Calculations on the orthorhombic MoCr5Sc4O24 (010) surface [#35] with HSE06, as a correction to r²SCAN+rVV10 yield an ionisation energy by HSE06 of 9.75 eV and an electron affinity by HSE06 at the most stable face of 6.57 eV. Calculations on the hexagonal ZnLi2O2 (0001) surface [#194] with HSE06, as a correction to r²SCAN+rVV10 (remark: from the mean of two faces 2.1 eV apart; the crystal distorts in a learned potential) yield an ionisation energy by HSE06 of 5.63 eV and an electron affinity by HSE06 of 2.25 eV. With HSE06, as a correction to r²SCAN, we obtain for the triclinic AuZn4LiSi4F30 (120) surface [#2] an ionisation energy by HSE06 of 11.78 eV and an electron affinity by HSE06 of 8.16 eV. Calculations on the 2H-GeC (10-10) surface with HSE06, as a correction to r²SCAN+rVV10 yield an ionisation energy by HSE06 of 5.48 eV and an electron affinity by HSE06 at the most stable face of 2.22 eV. Calculations on the tetragonal Mo2O11As2 (001) surface [#85] with HSE06, as a correction to r²SCAN+rVV10 yield an ionisation energy by HSE06 of 9.70 eV and an electron affinity by HSE06 at the most stable face of 6.26 eV. With HSE06, as a correction to r²SCAN+rVV10, we obtain for the (001) surface of LiCu2TaS4 [P-42m] (against: water) an ionisation energy by HSE06 of 4.46 eV and an electron affinity by HSE06 of 1.59 eV. Calculations on the monoclinic In2YLi3S6 (131) surface [#12] (against: water) with HSE06, as a correction to r²SCAN+rVV10 (remark: about 1.0 eV less on a face of like energy) yield an ionisation energy by HSE06 of 6.00 eV and an electron affinity by HSE06 of 3.12 eV. Calculations on the tetragonal InCuBa2O3Te (101) surface [#129] with HSE06, as a correction to r²SCAN+rVV10 (remark: about 0.7 eV less on a face of like energy) yield an ionisation energy by HSE06 of 3.83 eV and an electron affinity by HSE06 at the most stable face of 2.98 eV. Calculations on the (110) surface of BeAs2O6 [C2/c] (against: GaAs) with HSE06, as a correction to r²SCAN+rVV10 yield an ionisation energy by HSE06 of 10.76 eV and an electron affinity by HSE06 of 5.61 eV. Calculations on the (001) surface of Na2SrTeI2 [P4/nmm] with HSE06, as a correction to r²SCAN+rVV10 yield an ionisation energy by HSE06 of 5.07 eV and an electron affinity by HSE06 of 2.26 eV. With HSE06, with the vacuum from r²SCAN+rVV10, we obtain for the rhombohedral TiLiNaCl6 (0001) surface [#148] an ionisation energy by HSE06 of 8.83 eV and an electron affinity by HSE06 at the most stable face of 5.12 eV. With HSE06, as a correction to r²SCAN+rVV10, we obtain for the (001) surface of TlBi5B10O24 [P-1] an ionisation energy by HSE06 of 8.93 eV and an electron affinity by HSE06 of 5.68 eV. With HSE06, as a correction to r²SCAN+rVV10, we obtain for the B2 CsI (110) surface an ionisation energy by HSE06 of 5.81 eV and an electron affinity by HSE06 of 0.84 eV. In experiments on CsI (Pm-3m), the ionisation energy is 6.45 eV (photoelectric threshold) and the electron affinity is 0.1 eV. With HSE06, as a correction to r²SCAN+rVV10, we obtain for the triclinic V5PtF24 (001) surface [#2] an ionisation energy by HSE06 of 9.87 eV and an electron affinity by HSE06 at the most stable face of 6.81 eV. With HSE06, as a correction to r²SCAN+rVV10, we obtain for the orthorhombic Ga8Zn3O3N8HF (010) surface [#31] an ionisation energy by HSE06 of 8.67 eV and an electron affinity by HSE06 at the most stable face of 6.19 eV. Calculations on the (111) surface of RbY3F10 [Fm-3m] with HSE06, as a correction to r²SCAN+rVV10 yield an ionisation energy by HSE06 of 9.92 eV and an electron affinity by HSE06 of 0.61 eV. Calculations on the (100) surface of Cs2MgGeTe2Se2 [C2/c] with HSE06, as a correction to r²SCAN+rVV10 (remark: a learned potential puts a cut that couldn't be used 0.08 J/m² lower) yield an ionisation energy by HSE06 of 5.19 eV and an electron affinity by HSE06 at the most stable face of 2.88 eV. With HSE06, as a correction to r²SCAN+U+rVV10, we obtain for the (001) surface of W3Re2O16 [C2] an ionisation energy by HSE06 of 9.58 eV and an electron affinity by HSE06 at the most stable face of 5.94 eV. With HSE06, as a correction to r²SCAN+rVV10, we obtain for the orthorhombic antiperovskite Ba3SiO (010) surface (remark: from the mean of two faces 0.4 eV apart) an ionisation energy by HSE06 of 1.95 eV and an electron affinity by HSE06 of 1.35 eV. Calculations on the (01-12) surface of NdSc(BO3)2 [R-3] (against: SiC) with HSE06, as a correction to r²SCAN (remark: 4f levels left out) yield an ionisation energy by HSE06 of 8.79 eV and an electron affinity by HSE06 of 2.32 eV. With HSE06, as a correction to r²SCAN+rVV10, we obtain for the monoclinic HfAgF6 (20-1) surface [#12] (remark: a learned potential puts a cut that couldn't be used 0.08 J/m² lower) an ionisation energy by HSE06 of 9.64 eV and an electron affinity by HSE06 at the most stable face of 6.78 eV. Calculations on the rhombohedral Rh2Rb3I9 (0001) surface [#160] with HSE06, as a correction to r²SCAN+rVV10 yield an ionisation energy by HSE06 of 5.96 eV and an electron affinity by HSE06 of 4.22 eV. Calculations on the (010) surface of Ra2CdO3 [Imm2] with HSE06, as a correction to r²SCAN+rVV10 yield an ionisation energy by HSE06 of 1.32 eV and an electron affinity by HSE06 at the most stable face of -0.52 eV. With HSE06, as a correction to r²SCAN+rVV10, we obtain for the (0001) surface of MoB6O12 [R-3] an ionisation energy by HSE06 of 8.82 eV and an electron affinity by HSE06 at the most stable face of 4.89 eV.